DFT-r2SCAN predicts that PtAg₃HgCu₃ (Pmmm) (remark: doubtful: the cell and its end members may not have kept one structure) has an enthalpy of mixing ΔH_mix from the Pmmm end members PtHg₄Cu₃ and PtAg₄Cu₃ of -12.32 meV atom⁻¹. r²SCAN+SOC predicts that PtAgHg₃Cu₃ (Pmmm) (remark: doubtful: it includes the strain energy of another functional's geometry) has an enthalpy of mixing ΔH_mix from the Pmmm end members PtHg₄Cu₃ and PtAg₄Cu₃ of -11.11 meV atom⁻¹. DFT-HSE06 predicts that PtAg2Hg2Cu3 (Pmmm) (remark: doubtful: it includes the strain energy of another functional's geometry) has an enthalpy of mixing ΔH_mix from the Pmmm end members PtHg₄Cu₃ and PtAg₄Cu₃ of -28.46 meV atom⁻¹.